First-principles data

When interstitial H near the interface of SiO2 on Si0.75Ge0.25(001) strained to Si (5.4 Å from interface 1 in a-SiO2, bonded to 1 O for q = +1 and to 1 Si for q = -1) is calculated with TASK (remark: one site in one model; shallow levels aren't counted; its depth differs with its charge), the preferred charge state in the p-type limit (Fermi level at the Si0.75Ge0.25 VBM) is 1 e and the q (EF at Si0.75Ge0.25 CBM) is -1 e.